tetragonal PdHf2 in I4/mmm / DFT-r2SCAN / energy of formation -0.5 eV per atom
orthorhombic Pt5Fe in Cmmm / DFT-r2SCAN / energy of formation -0.2 eV per atom
orthorhombic InBa3As3 in Pnma / r²SCAN+rVV10 / energy of formation -1.2 eV per atom
weberite-type U2Ba2O7 / r²SCAN+U / energy of formation -3.5 eV per atom [measured: U2Ba2O7 (phase not stated): formation enthalpy = -3740 kJ/mol (298.15 K, solution calorimetry)]
tetragonal Al5CuPdBa in P4mm / DFT-r2SCAN / energy of formation -0.4 eV per atom
orthorhombic GaLaOSe2 in Pca21 / DFT-r2SCAN / energy of formation -2.1 eV per atom
hexagonal AuYGe in P63mc / DFT-r2SCAN / energy of formation -0.9 eV per atom
orthorhombic VCa3N3 in Cmcm / DFT-r2SCAN / energy of formation -1.3 eV per atom
Si3As4 in I-42m / r²SCAN+rVV10 / energy of formation -0.1 eV per atom
orthorhombic CuCo3Y4 in Pmm2 / DFT-PBEsol / energy of formation -0.2 eV per atom
Cd(VO)2(PO4)2 in Fdd2 / r²SCAN+U / energy of formation -2.4 eV per atom
monoclinic Ta3LuO9 in P21, spin polarization neglected / DFT-r2SCAN / energy of formation -3.3 eV per atom
monoclinic ZnLiBO3 in Cc / DFT-HSE06 / energy of formation -2.2 eV per atom
Sc3CO2 in Immm / DFT-r2SCAN / energy of formation -2.6 eV per atom
orthorhombic Zr4BN2 in Cmcm / DFT-r2SCAN / energy of formation -1.3 eV per atom
monoclinic Ti2ThO6 in C2/c / DFT-r2SCAN / energy of formation -3.6 eV per atom [measured: Ti2ThO6 (monoclinic (thorutite), C2/m): formation enthalpy = -3095 kJ/mol (298 K)]